monoclinic gallium(III) oxide, Hf–Li complex (Hf_Ga–Li_Ga), Ga site (6 × O, 1.94–2.07 Å), q = -1 by r2SCAN meta-GGA (remark: such values missed their lab check, which had only other elements) → initial-state Ga 2p core-level binding energy shift relative to the pristine crystal for an atom 2.8 Å from the defect center -0.44 eV, initial-state Ga 2p core-level binding energy shift relative to the pristine crystal for an atom 4.0 Å from the defect center -0.59 eV, initial-state Ga 2p core-level binding energy shift relative to the pristine crystal for an atom 4.1 Å from the defect center -0.59 eV, initial-state Ga 2p core-level binding energy shift relative to the pristine crystal for an atom 4.4 Å from the defect center -0.71 eV
the reaction Si2H6* → SiH3SiH2* + H* on Si-terminated TaSi2(10-12) precovered with 7.9 CH3 per nm², 1.53 nm² cell by RPBE//rev-vdW-DF2 (remark: the surface itself rearranges; an adsorbed state may be short-lived; it may split as it lands; the layer has a lower arrangement that the search missed; the layer rearranges into a higher form than its reference, and a lower one may exist; the barrier may be too low, as DFT didn't follow the whole path; the reactant is unbound in this method, so this means little) → forward barrier Ea,fwd, referenced to the adsorbed reactant 1.10 eV
vacancy-compensated, anion-doped Pca2₁ Hf0.5Zr0.5O2 with N on 3.12% of anion sites and 1.56% of O sites empty, (111) film, +2% biaxial strain, Hf16Zr16O61N2 SQS cell, single domain, axis 1 = long axis, axis 3 ∥ P (fluorite reference) by DFT-LDA (remark: not checked against measurements) → elastic stiffness C11 355 GPa, elastic stiffness C22 383 GPa, elastic stiffness C33 387 GPa, elastic stiffness C23 126 GPa, elastic stiffness C13 107 GPa, elastic stiffness C12 134 GPa
cubic BAs (space group F-43m), Ge on B's site, in its lowest form at each charge by r2SCAN meta-GGA (remark: not checked against measurements) → relaxation volume at charge +1, Fermi level at the top of the valence band 16.4 Å³, relaxation volume of the defect with charge +1, electron chemical potential at the CBM 15.3 Å³, gradient of formation energy against tensile biaxial strain, (001) plane, charge +1, p-type limit (EF at VBM) -222 meV/%, rate of change of formation energy with axial tensile strain, stress applied along [110] only, charge +1, electron chemical potential at the valence band maximum -109 meV/%
Ca interstitial in a-Al3O3N, in charge state +2, mean value across supercells by r2SCAN meta-GGA (remark: a learned potential made the glass) → Bader net charge qB of Ca at the initial site of the migration path 1.56 e, M_tot (initial state of migration) 0.0 μB, nearest-neighbor distance of Ca in the initial state of migration 2.25 angstrom, host strain energy at the start of the migration path 2.35 eV
tantalum monocarbide (space group Fm-3m), S interstitial defect, stablest site, S sits on C site and the ousted C moves off-lattice, S surrounded by 1 C and 6 Ta atoms, host C shifted off lattice sites by r2SCAN meta-GGA → shortest S-C interatomic distance 2.36 angstrom, shortest S-Ta interatomic distance 2.42 angstrom, S offset from the closest perfect-lattice C position (a vacancy) 0.06 angstrom
C (space group Fd-3m), vacancy of C next to a vacancy of C, net spin 0 μB at charge +2 and 1 μB at charge +1 by DD-r2SCAN (remark: such values missed their lab check) → emission linewidth at 0 K for electron capture by the +2 charge state 0.22 eV
adsorbate-free rutile-type TiO2(110), ordered monolayer of the sulfonic acid C6H6O3S (R-SO3H → RSO3* + H*, R = phenyl, H* on a surface anion), Γ = 3.49 molecules nm⁻², 2/cell by r2SCAN+rVV10 on rev-vdW-DF2 geometries (remark: this kind of calculation missed its lab check; sensitive to the slab's thickness; such changes were mostly too negative) → vacuum level shift ΔE_vac on coating, excluding band bending -1.30 eV
wurtzite ZnO (space group P63mc), Pd on Zn's site, charge -1, spin 1/2, about Cs symmetry, nucleus: Pd with 3 O at 2.10 to 2.31 Å, part of the defect and with the most spin by PBEsol on HSE06 geometries → atomic spin population (Voronoi partitioning) 0.612 electrons
Cl_i in a-Ga-Zn-O (Ga:Zn = 1:2), averaged across sites, EF at the CBM, relative to half the Cl2 energy by HSE06 hybrid DFT (remark: a learned potential made the glass; not checked against measurements) → E_form, charge state -1 -1.60 eV
gaseous ZrCl3(O2CH), name: trichloro(formato)zirconium by G0W0@ωB97X-D3(BJ)//ωB97X-D3(BJ) (remark: not checked against measurements) → binding energy of occupied level 13, counted from the highest, with levels of like energy grouped 18.4 eV, binding energy of occupied level 14, counted from the highest, with levels of like energy grouped 21.6 eV, binding energy of occupied level 15, counted from the highest, with levels of like energy grouped 24.6 eV, binding energy of occupied level 16, counted from the highest, with levels of like energy grouped 31.9 eV, binding energy of occupied level 17, counted from the highest, with levels of like energy grouped 34.8 eV, binding energy of occupied level 18, counted from the highest, with levels of like energy grouped 39.2 eV
a-Al2O3/a-InGaZn4O7 stack, O vacancy (charge +2; 2.2 Å into the amorphous InGaZn4O7 from the interface; nearest its centre are Zn at 2.4 Å, Zn at 2.4 Å and Zn at 2.5 Å) in a stack by PBEsol on HSE06 geometries (remark: atoms' shifts narrowly missed their lab check; one small model of the interface) → initial-state O 1s binding-energy shift caused by the defect (one atom 3.6 Å from the defect's centre, the 4th highest in value of 4 sorts there) 0.38 eV, defect-induced O 1s XPS binding energy shift in the initial-state approximation for an atom located 3.6 Å from the center of the defect, ranked 3rd of the 4 types there in descending order of value 0.50 eV, initial-state O 1s BE shift due to the defect for the atom with the 2nd highest of 4 distinct values 3.6 Å from its center 0.59 eV, initial-state O 1s BE shift due to the defect for the atom with the highest of 4 distinct values 3.6 Å from its center 0.71 eV, initial-state shift in the 2p binding energy of one aluminum atom caused by the defect centered 3.6 Å away 0.52 eV
oxygen vacancy near the Al2SiO5/GaN(0001) interface, 4.0 Å into a-Al2SiO5, interface 1 = Ga-face (0001) GaN in contact with Al2SiO5, site bonded to 2 Al + 1 Si by HSE06 hybrid DFT (remark: one site in one model; a nearby site is lower; a lower state of another sort isn't counted; includes a wider rearrangement of the stack; a lower structure may be missing; this method missed its lab check) → effective electron correlation energy, U_eff, of the defect in charge state +1 -1.28 eV
gas-phase protolysis MoCp2Cl2 + N2H4 → Mo(NH2NH)Cp2Cl + HCl by ωB97X-D3(BJ) → TS entropy at 298 K and 1 bar relative to separated reactants (singlet pathway, step 2 of 2) -169.4 J/(mol K), ZPE(TS) − ΣZPE(separated reactants) for step 2 of 2 on the singlet path -9.5 kJ/mol
Ni2Al3 (space group P-3m1), interstitial Br, most stable site, Br taken from HBr with release of H2 by r2SCAN+rVV10 on rescaled r2SCAN geometries (remark: not checked against measurements; the lowest interstitial has a host atom off its site, which may take a high barrier to reach) → E_sol (no ZPE) 3.70 eV, solution energy including r2SCAN zero-point energy 3.70 eV
Si0.5Ge0.5(100)-(2×1):F (one F per dimer atom), etch step F2(g) → F (on a further Ge and a further Si) + F (on the site's neighbour Si), with the surface's Ge-Si parted (the first reaction of F2 near the Ge-Si dimer bond of (*Ge)(*Si)(*SiF)GeF), at a site with one Ge that starts bonded to F at 1.75, Si at 2.40, Si at 2.47 and Ge at 2.44 Å, 1.22 nm² cell by transition-state theory on rev-vdW-DF2//r2SCAN+rVV10 (remark: r2SCAN+rVV10 missed its lab check on barriers; another bond may react more easily; one random arrangement of the alloy; the saddle may be that of another motion) → log10 of the reaction rate per free site in s⁻¹ from the gas phase at 1 Torr and 25 °C 4.6, log10 of the reaction rate per free site in s⁻¹ from the gas phase at 1 Torr and 250 °C 4.2, log10 of the reaction rate per free site in s⁻¹ from the gas phase at 1 Torr and 600 °C 4.2
O_i in a-In-Ga-O (In:Ga = 3:1), EF at the CBM, referenced to ½O2 by r2SCAN meta-GGA (remark: a learned potential made the glass; not checked against measurements, and a related check on crystals missed) → σ(E_f) over sites, q = 0 0.18 eV
first transition state in the aqueous cleavage of the Si-Si bond of SiF2-Si on an edge of a ten-atom cage cut from silicon and capped with H, as on a (100) face (a cluster model of silicon) by F⁻ with NH4⁺, 3 further explicit waters, etchant at 1 mol/L, its parts already together, associative path; at this point: Si-F forms by ωB97M-V/SMD//B3LYP-D4 → WBI of the Si–Si bond to the leaving group 0.93, IAO atomic charge at the Si centre 1.19 e, leaving Si atom charge (IAO) -0.01 e, Wiberg bond index of the forming Si–F bond 0.16
a-In–Ga–Zn–O with cation ratio In:Ga:Zn = 2:3:1, O atom (bonded to 2 Ga and 1 Zn; 3.51 Å from the defect) at an O vacancy (charge +2; the missing O was bonded to 1 In, 1 Ga and 1 Zn; nearest metals Zn at 1.7 Å, Ga at 1.9 Å, In at 2.3 Å, Ga at 3.5 Å and Ga at 3.8 Å) by HSE06 on r2SCAN geometries (remark: such values missed their lab check; a learned potential made the glass) → ¹⁷O quadrupole coupling C_Q (eQV_zz/h) 6.26 MHz
Ru(0001), with a quarter layer of O in hcp hollows (2×2), band of the rock of CH2 bonded to C and Zn (mixed with the rock of CH3 bonded to C; one mode per cell) at the reacting site after the step ZnEt2 → ZnEt* + Et*, 1.0 nm² per periodic cell by r2SCAN+rVV10 (remark: the product may have lower forms) → portion of the band attributable to the stated motion 74 %
O diffusion along the Σ9 (114)[1-10] symmetric tilt grain boundary in fcc Ir by RPBE (remark: the same calculation in r2SCAN missed its lab check) → E_seg relative to the most stable bulk Ir site (negative = bound) -1.37 eV
non-polar orthorhombic (Pbcn) HfO2 with C on 3.12% of the anion sites and compensating vacancies on 3.12% of the O sites, Hf32C2O60 cell at its equilibrium lattice parameters by r2SCAN+rVV10 → Bader charge of Hf (average) 2.69 e, Bader charge of O (average) -1.37 e, Bader charge of C (average) -1.97 e
non-crystalline Si4O5N2, reaction Si-N + H2 → Si-H + H-N of one molecule with one Si-N bond, one 1.84 Å Si–N bond selected for low transition-state and low product energies, attacked Si with 3 O and 1 N neighbours, leaving N with 3 Si neighbours at 110° and 142° to the bond by PBE0-D3(BJ) on r2SCAN+rVV10 geometries (remark: barely checked against measurements; a learned potential made the glass; probably about 0.2 eV too low, to judge by coupled cluster on molecules) → transition state energy ETS (referenced to the free gas and pristine glass) 1.16 eV, reaction barrier measured from the molecule's most stable state beside the bond 0.90 eV
adsorbed Pd atom (Pd_ad) on free-standing monolayer 1T-PtS2 by rev-vdW-DF2 → stable defect charge q (EF = midgap) 0.00 e
beryllia (space group P6_3mc), B4 structure, fully relaxed (pure) shear in the (0001)[2-1-10] system by HSE06 on r2SCAN geometries (remark: on a coarse k-mesh that may miss the band edges) → energy gap Eg at the strain of maximum r2SCAN stress 8.25 eV
Zn2SnO4 (P4122) with In at 3.1×10²¹ cm⁻³ on 12.5% of Zn sites, ordered array of neutral impurities, 4 nearest-neighbor O, pure host's r2SCAN lattice, local symmetry 2, spin-orbit coupling neglected by r2SCAN meta-GGA (remark: not checked against measurements; another form is close in energy, and other methods may prefer it) → Ev(doped) − Ev(undoped) for the lowest sublevel of the split edge -0.230 eV, spectral weight (SW) of the lowest of the levels split from the top of the valence band 36 %, doping-induced shift of the second-lowest VBM-derived level -0.003 eV, spectral weight carried by the second-lowest component of the split valence band maximum 57 %
(101)-oriented alpha-cristobalite SiO2 with 4.9 Q3 Si-OH surface sites per nm², band of the symmetric C-H stretch of CH3 bonded to Si (3 modes per cell) at the reacting site before the step O-SiMe3* + SiH2(NEt2)2 → O-SiH2(NEt2)* + SiMe3(NEt2) (earlier: SiMe3(NMe2) binds at O-H and loses NMe2 as HNMe2), 1.6 nm² per periodic cell by r2SCAN+rVV10 (remark: such values missed their lab check in r2SCAN+rVV10) → intensity-weighted mean harmonic frequency 3008 cm^-1, band position with Morse anharmonic correction 2882 cm^-1, harmonic vibrational frequency upon H-to-D isotopic substitution 2162 cm^-1
PtAl (space group P2_13), freestanding (100) thin film (t = 1.22 nm), thickness: 10 atomic layers, both terminations: Al/Pt, cut 0.92 Å above the next Al/Pt layer, top-face adsorbate: N (ordered, 4.2 atoms/nm²), T: 300 K, current: in-plane <100> axis of lower conductance by RPBE on rescaled r2SCAN geometries (remark: not checked against measurements) → width-normalised ballistic conductance for a chemical potential shift of -0.2 eV 3.73 G₀/nm, width-normalised ballistic conductance for a chemical potential shift of -0.1 eV 3.40 G₀/nm, width-normalised ballistic conductance for a chemical potential shift of +0.1 eV 3.34 G₀/nm, width-normalised ballistic conductance for a chemical potential shift of +0.2 eV 4.18 G₀/nm
InP(110) (clean surface), surface P atom (bonded to 3 In, and to Zn of the adsorbate; 0.3 Å below the adsorbate-free surface's top heavy atom) beside the adsorbed product of the step ZnEt2 → ZnEt* + Et*, adsorbed at a surface density of 0.68 × 10¹⁴ per cm² by r2SCAN on r2SCAN+rVV10 geometries (remark: the product may have lower forms) → ground-state QTAIM charge of P -0.91 e, Bader charge on P in the core-hole state, including the charge of the hole -0.92 e
aqueous conversion of [Co(C6H12NO4)(H2O)2]⁺ (octahedral, quartet, ligand bound by 2 alcohol OH, 1 amine N and 1 carboxyl O, protonated at coordinated alcohol O ×2) to [Co(C6H12NO4)(H2O)3]⁺ (octahedral, quartet, ligand bound by 1 alcohol OH, 1 amine N and 1 carboxyl O, protonated at alcohol O and coordinated alcohol O), balanced by liquid water; ligand, in any protonation state: bicinate by ωB97M-V/SMD//B3LYP-D4 with 12 explicit outer waters and a learned potential's vibrations (remark: not checked against measurements; unsure by about 10 kJ/mol) → standard free energy change ΔG° at 25 °C 13.0 kJ/mol
amorphous In-Ga-Zn oxide (In:Ga:Zn = 1:2:1), Ga atom (neighbours O at 1.89, 1.95, 1.99 and 2.00 Å; H at 1.61 Å; nearest metal Zn at 3.04 Å; 1.61 Å from the defect) at interstitial H (charge -1; as H on metal; nearest metals Ga at 1.6 Å, Ga at 2.7 Å, Zn at 2.7 Å, Zn at 3.0 Å and Zn at 3.3 Å) by LAK on r2SCAN geometries (remark: such values missed their lab check; a learned potential made the glass; usually not the lowest form at this charge) → ⁷¹Ga C_Q -21.9 MHz, EFG asymmetry parameter η 0.32
SiH2CH2CHCH2(ads) → SiHCH2CHCH2(ads) + H(ads) on NiSi(010) (Ni/Si termination, b < a < c) by harmonic transition-state theory on optB88-vdW//rev-vdW-DF2 (remark: the same calculation in rev-vdW-DF2 missed its lab check on barriers) → base-10 logarithm of the forward reaction rate constant in s⁻¹ at 200 °C 11.0, base-10 logarithm of the forward reaction rate constant in s⁻¹ at 300 °C 11.4, base-10 logarithm of the forward reaction rate constant in s⁻¹ at 400 °C 11.7, log10 of the reverse rate constant in s⁻¹ at 300 °C, per site at unit coverages 9.0